crystal  symmetry  case  theory  remark  result
CaCN$_{2}$  R$\bar{3}$m  O$_{\mathrm{N}}$ center  r2SCAN with HSE06 band edges  further charges may be stable  unpaired-spin count for q = +1 0.00; unpaired-spin count for q = 0 1; unpaired-spin count for q = -1 0.00
AgCuIn$_{2}$Te$_{4}$(101)  I$\bar{4}$  terminated by Te over In, Te and In, from the bulk band edges  r2SCAN+rVV10  -  electron affinity (EA) 4.56 eV
TmNiGe(100)  Pnma  terminated by Tm over NiGe  r2SCAN  -  WF 2.59 eV
KSb  P2$_{1}$/c  Vac$_{\mathrm{K}}$ center, site 4e at 0.24 0.67 0.53, in the growth that favours it most  r2SCAN+rVV10 with HSE06 band edges  further charges may be stable  defect formation energy E^f for a mid-gap Fermi level 0.50 eV